First-principles data

## Ti9Zn3CN2 (P-3m1)
DFT-r2SCAN results
electronic density of states near the Fermi level (within about 0.4 eV): 0.625 states/eV per atom
mixing energy relative to Ti₃ZnN and Ti₃ZnC in the Pm3̄m structure: -1.892 meV atom⁻¹

## tetragonal lanthanum copper oxide La₂Cu₂O₅ (P4₂/m), Ba on the La site, sublattice concentration 1/8
DFT-r2SCAN results
electronic density of states near the Fermi level (within about 0.4 eV): 0.362 states/eV per atom

## tetragonal vanadium tantalum silicide VTa₂Si₂ (P4/mbm)
LAK results
remark: doubtful: it includes the strain energy of another functional's geometry
ΔE_f: -0.56 eV atom⁻¹

## tetragonal cesium copper tribromide (I4/mmm)
PET-OMat-S (machine-learned potential) results
C44: 6.01 GPa
Poisson's ratio ν_H in the Hill approximation: 0.308
aggregate compressional wave velocity V_P: 1.953 km s⁻¹
aggregate shear-wave velocity V_S: 1.029 km s⁻¹
elastic Debye temperature θ_D: 106.8 K

## MgAgF4 (P21/c)
SevenNet-0 (machine-learned potential) results
remark: without LO-TO splitting
ω_max(Γ): 432 cm-1

## triclinic Rb2 S1 Sb2 Se3 (P1), P on the Se site (site 1 of 3), sublattice concentration 1/12
r2SCAN+rVV10 results
remark: doubtful: it includes the strain energy of another functional's geometry
substitution energy E_sub: 2.04 eV

## monoclinic intermetallic Sr₂Pd₃ (C2/c), Ca on the Sr site, sublattice concentration 1/12
DFT-PBEsol results
substitution energy E_sub: -0.07 eV

## rhombohedral cesium potassium cadmium phosphide Cs₂K₂CdP₂ (R3̄m)
WC results
ΔE_f: -0.44 eV atom⁻¹

## beta-molybdenum monoboride, (100) face, 6.3 Å thin film
DFT-r2SCAN results
surface formation energy: 3.89 J m-2

## rhombohedral rubidium potassium copper arsenide RbK₂Cu₃As₂ (R3̄m), Sn on the As site, sublattice concentration 1/8
DFT-HSE06 results
remark: doubtful: it includes the strain energy of another functional's geometry
substitution energy E_sub: 2.32 eV

## Sc4Co3Ga (P4/mmm), neutral Co-on-Ga antisite, 32-atom cell, from the pure elements
DFT-r2SCAN results
remark: doubtful
formation enthalpy: 1.02 eV

## monoclinic gallium aluminum oxide Ga₂Al₃O₈ (C2/m)
DFT-r2SCAN results
calculated band gap: 0.00 eV

## triclinic Ge11 Si4 Sn1 (P1)
GFN1-xTB (tight binding) results
electronic density of states near the Fermi level (within about 0.4 eV): 0.098 states/eV per atom

## tetragonal indium gallium aluminum antimonide InGa₂AlSb₄ (I4̄2m), Si on the Al site, sublattice concentration 1/5
DFT-r2SCAN results
unit-cell edge length a: 6.260 Å
c: 12.51 Å
average distance from the dopant site to its 4 nearest neighbors: 2.624 Å
volume change per atom: 0.545 %

## orthorhombic intermetallic LuPtAl (Pnma), (001) face, 11.5 Å thin film
r2SCAN+SOC results
calculated band gap: 0.00 eV

## HfZrTiTe6 (P3m1), neutral Zr interstitial, 36-atom cell, from the pure elements
r2SCAN+SOC results
remark: doubtful: it includes the strain energy of another functional's geometry
formation enthalpy: -0.82 eV